Computed values

Compound; System; Functional; Remark; Bond length Cu-H [Å]; Shortest bond length Cu-Cu [Å]; Longest bond length Cu-Cu [Å]; Bond length Cu-O (to the adsorbate) [Å]
uncovered (111) face of copper; "surface Cu atom (bonded to H and 9 Cu, and to O of the adsorbate; 0.2 Å above the adsorbate-free surface's top heavy atom) beside the adsorbed product of the step OH* → O* + H* (earlier: OH is adsorbed alone), θ = 1.14 nm⁻²"; r2SCAN+rVV10; the product may have lower forms; 1.73; 2.47; 2.66; 1.89